First-principles data

With r2SCAN, we obtain for trigonal Zr5NCl3 (space group P-3m1, no. 164) a magnetic moment of 0.0 μ_B/atom. Calculations on Sr2Sb2O7 (space group Fd-3m) with HSE06 yield a ΔEf of -2.1 eV atom⁻¹.